Calculated properties

PBE predicts that Hf5CN4 in I4/mmm (-1.5% uniaxial strain along [110]) has a lattice parameter a of 3.198 angstrom, a unit cell dimension c of 22.92 angstrom, a mass per unit volume of 13.61 g cm⁻³, an average nearest-neighbor distance ⟨dNN⟩ of 2.242 angstrom, a d_min(N–first shell) of 2.242 angstrom and a longest N–neighbour distance in the first coordination sphere of 2.319 angstrom. LDA predicts that rock-salt TiN has a lattice parameter a of 4.176 angstrom, a mass per unit volume of 5.641 g cm⁻³, an average nearest-neighbor distance ⟨dNN⟩ of 2.088 angstrom, a d_min(N–first shell) of 2.088 angstrom and a longest N–neighbour distance in the first coordination sphere of 2.088 angstrom. Measurements on it find a = 4.241 Å (NaCl type, 298 K, 50.0 at.% N) and a density of 5.4 g/cm³ (face-centred cubic, 298 K). PBEsol predicts that V3Sb2Se3 in P-62m (+1.2% uniaxial strain along [0001]) has a lattice parameter a of 7.152 angstrom, a unit cell dimension c of 3.537 angstrom, a mass per unit volume of 6.711 g cm⁻³, an average nearest-neighbor distance ⟨dNN⟩ of 2.554 angstrom, a d_min(Se–first shell) of 2.461 angstrom and a longest Se–neighbour distance in the first coordination sphere of 2.480 angstrom. PBEsol predicts that CdZnSeTe in P3m1 (-0.5% biaxial strain in the (0001) plane) has a lattice parameter a of 4.243 angstrom, a unit cell dimension c of 7.157 angstrom, a mass per unit volume of 5.721 g cm⁻³, an average nearest-neighbor distance ⟨dNN⟩ of 2.582 angstrom, a d_min(Te–first shell) of 2.625 angstrom and a longest Te–neighbour distance in the first coordination sphere of 2.742 angstrom.